[DD-PBE0 on HSE06 geometries] wurtzite AlN (P63mc), Ge on Al's site next to Zr on Al's site, charge +1, spin 1/2, about Cs symmetry, nucleus: N with 1 Ge at 1.85 Å, 2 Al at 1.91 Å and 1 Zr at 2.24 Å, 2.24 Å from the atom with the most spin (remark: this charge is never the stable one): quadrupole coupling eQVzz/h of ¹⁴N = 1.97 MHz, net spin on the atom (in its Voronoi cell) = 0.051 electrons